{"compound": "NaLa2TaO6", "space_group": "P21/c", "system": "-0.5% biaxial strain in the (001) plane", "method": "HSE06", "longest O bond length in the first coordination shell [Å]": 1.998, "strain perpendicular to the (001) plane [%]": 0.587}
{"compound": "orthorhombic PtSeO4", "space_group": "Cmcm", "system": "under 5 GPa pressure", "method": "HSE06", "longest O bond length in the first coordination shell [Å]": 2.019, "ΔV/V [%]": -4.799}
{"compound": "MgGeO3", "space_group": "Pbca", "system": "-1.5% biaxial strain in the (001) plane", "method": "HSE06", "longest O bond length in the first coordination shell [Å]": 1.799, "strain perpendicular to the (001) plane [%]": 1.303}
{"compound": "inverse perovskite Ba3GeO", "space_group": "Pnma", "method": "r2SCAN", "longest O bond length in the first coordination shell [Å]": 2.752}
{"compound": "monoclinic Al2Ti2O7", "space_group": "C2/c", "system": "under 3 GPa pressure", "method": "r2SCAN", "longest O bond length in the first coordination shell [Å]": 1.974, "ΔV/V [%]": -2.698}
{"compound": "BaSrIn4O8", "space_group": "Pm", "system": "at 12 GPa", "method": "r2SCAN", "longest O bond length in the first coordination shell [Å]": 2.252, "ΔV/V [%]": -8.368}
{"compound": "orthorhombic tantalum(V) oxide", "space_group": "Pbam", "method": "r2SCAN", "longest O bond length in the first coordination shell [Å]": 2.048}
{"compound": "CuMoO4", "space_group": "Cmcm", "system": "+0.8% uniaxial strain along [100]", "method": "HSE06", "longest O bond length in the first coordination shell [Å]": 2.000, "⟨ε⊥⟩ [%]": -0.301}
{"compound": "monoclinic CH7N7O4", "space_group": "Pc", "system": "-2% (001) biaxial strain", "method": "r²SCAN+D3(BJ)", "longest O bond length in the first coordination shell [Å]": 1.246}
{"compound": "triclinic C4H8N10O8", "space_group": "P-1", "method": "r²SCAN+D3(BJ)", "longest O bond length in the first coordination shell [Å]": 1.347}
{"compound": "CdBiAsO5", "space_group": "P-1", "method": "r2SCAN", "longest O bond length in the first coordination shell [Å]": 2.451}
{"compound": "monoclinic C6H4N2O4", "space_group": "P21/c", "system": "under 3 GPa pressure", "method": "HSE06+D3", "longest O bond length in the first coordination shell [Å]": 1.223, "ΔV/V [%]": -12.40}
{"compound": "triclinic CH3N3O2S", "space_group": "P-1", "method": "r²SCAN+D3(BJ)", "longest O bond length in the first coordination shell [Å]": 1.438}
{"compound": "orthorhombic scandium orthoniobate", "space_group": "Cmmm", "method": "PBEsol", "longest O bond length in the first coordination shell [Å]": 2.139}
{"compound": "orthorhombic Sr2Cu3O5", "space_group": "Immm", "method": "r2SCAN", "longest O bond length in the first coordination shell [Å]": 2.134}
{"compound": "CoVO4", "space_group": "Cmmm", "system": "+2% biaxial strain in the (100) plane", "method": "r2SCAN", "longest O bond length in the first coordination shell [Å]": 1.937, "strain perpendicular to the (100) plane [%]": -0.738}
{"compound": "monoclinic C5H10N2O6", "space_group": "P21", "system": "under 8 GPa pressure", "method": "r²SCAN+D3(BJ)", "longest O bond length in the first coordination shell [Å]": 1.267, "ΔV/V [%]": -20.15}
{"compound": "orthorhombic InCuO", "space_group": "Cmme", "system": "under 2.5 GPa pressure", "method": "PBEsol", "longest O bond length in the first coordination shell [Å]": 1.827, "ΔV/V [%]": -8.149}
{"compound": "monoclinic SnSi4O9", "space_group": "C2", "system": "under 4.5 GPa pressure", "method": "HSE06", "longest O bond length in the first coordination shell [Å]": 1.833, "ΔV/V [%]": -3.293}
{"compound": "monoclinic Ca2WSeO8", "space_group": "P2/c", "system": "+2.25% strain applied along the [100] axis", "method": "HSE06", "longest O bond length in the first coordination shell [Å]": 1.788, "⟨ε⊥⟩ [%]": -0.695}
{"compound": "orthorhombic Ba3SrGe2O8", "space_group": "Amm2", "method": "HSE06", "longest O bond length in the first coordination shell [Å]": 1.978}
{"compound": "LaTeO", "space_group": "Cmce", "system": "+0.5% biaxial strain in the (001) plane", "method": "r2SCAN", "longest O bond length in the first coordination shell [Å]": 2.525, "strain perpendicular to the (001) plane [%]": -0.379}
{"compound": "orthorhombic magnesium gallium oxide", "space_group": "Pnma", "method": "r2SCAN", "longest O bond length in the first coordination shell [Å]": 2.321}
{"compound": "layered perovskite strontium pyroniobate", "space_group": "Cmc21", "system": "-1.6% strain applied along the [001] axis", "method": "r2SCAN", "longest O bond length in the first coordination shell [Å]": 2.217, "⟨ε⊥⟩ [%]": 0.447}